DFT results

rutile GeO2 (P42/mnm), Ga on Ge's site, charge 0, spin 1/2, about Cs symmetry, nucleus: Ge with 6 O at 1.83 to 2.00 Å, 2.0 Å from the atom with the most spin by HSE06 hybrid DFT (remark: the sign means little, as η is near 1) => quadrupole coupling eQVzz/h of ⁷³Ge 18.7 MHz, field-gradient asymmetry η 1